Calculated properties

We ran rev-vdW-DF2 on AgRhIrCa₂ (Cm, No. 8) (remark: doubtful: it includes the strain energy of another functional's geometry) and found that its formation energy referenced to the Immm phases of Ca₂Rh₂Ag and Ca₂Ir₂Ag is 11.66 meV/atom.